At the ωB97X-D3(BJ) level, gaseous Se(NH2)(NHtBu) (name: amido(tert-butylamido)selenium) shows a shortest Se-N distance (center to ligand) of 1.826 Å, a longest Se-N distance (center to ligand) of 1.831 Å and a N-Se-N angle of 102 degrees.